First-principles data

Q: What does rev-vdW-DF2 give for CrMnP2S6 [C2, No. 5] ((001) in-plane biaxial strain of +0.5%)?
A: The lattice constant a is 5.926 Å, the lattice constant b is 10.27 Å, the lattice constant c is 6.547 Å, the density is 3.157 g/cm³, the mean distance to the nearest neighbour is 2.155 Å and the shortest distance from P to its first shell of neighbours is 2.073 Å.

Task: estimate the PBE result for SrIn2SbP [P63mc, No. 186].
Answer: formation energy -0.51 eV/atom

Q: What does PBE give for CaNi4Si [P6/mmm, No. 191]?
A: The net magnetic moment is 0.00 μB/atom.

Q: What does MACE-MPA-0 (machine-learned potential) give for Ni4Bi3Sb [P-3m1] (P-3m1 order with 50% unlike pairs)?
A: The transverse speed of sound in a polycrystal is 2.083 km/s and the elastic Debye temperature is 257.2 K.

Q: What does PBEsol give for RhCu2Al6 [C2/m, No. 12]?
A: The volume is 16.3 Å³/atom.

Q: What does PBE give for Zr2CrB2 [P4/mbm, No. 127] (biaxially strained by +3% in the (001) plane, cell otherwise fixed) (remark: not the ground state)?
A: The mean distance to the nearest neighbour is 2.282 Å, the shortest distance from Zr to its first shell of neighbours is 2.556 Å and the longest distance from Zr to its first shell of neighbours is 2.892 Å.

Task: estimate the LDA result for CoAuCu2Sn4 [P3m1, No. 156] (pressure: 4.5 GPa).
Answer: volume 17.5 Å³/atom

Task: estimate the PBE result for ZnV2O6 [C2, No. 5] ((001) in-plane biaxial strain of +1.6%) (remark: doubtful: this method may have relaxed the cell to another structure than the given one).
Answer: lattice constant a 10.40 Å, lattice constant b 3.715 Å, lattice constant c 6.798 Å, density 3.331 g/cm³, mean distance to the nearest neighbour 1.754 Å and shortest distance from Zn to its first shell of neighbours 1.952 Å

Task: estimate the LDA result for In4AlGaSe3S3 [Cm] (+2% biaxial strain in the (001) plane).
Answer: hole mass (harmonic mean over directions) 0.344 m_e

Task: estimate the LDA result for orthorhombic CsSnBr3 [Pnma, No. 62] (remark: doubtful).
Answer: mean electron effective mass 0.64 m_e

Task: estimate the MACE-MPA-0 (machine-learned potential) result for Ga7AlP6Sb2 [Pm].
Answer: formation energy -0.33 eV/atom

Q: What does PBEsol give for V2WCN2 [Amm2, No. 38] (biaxially strained by +4.5% in the (001) plane, cell otherwise fixed)?
A: The mean distance to the nearest neighbour is 2.131 Å, the shortest distance from V to its first shell of neighbours is 2.107 Å and the longest distance from V to its first shell of neighbours is 2.193 Å.

Q: What does PBEsol give for Cs2PbSnCl6 [P4/mmm] (remark: without LO-TO splitting)?
A: The highest zone-center phonon frequency is 243 cm-1.

Task: estimate the PBEsol result for SrNbAsS6 [P312, No. 149] (remark: doubtful).
Answer: density of states within about 0.2 eV of the Fermi level 0.250 states/eV per atom

Q: What does LDA give for B2 RuSi?
A: The density of states within about 0.2 eV of the Fermi level is 0.116 states/eV per atom.

Task: estimate the CHGNet 0.3.0 (machine-learned potential) result for ordered Ta0.5Nb0.5N [C2/m, No. 12] (uniaxial strain ∥ [100]: -2.4%).
Answer: volume 10.9 Å³/atom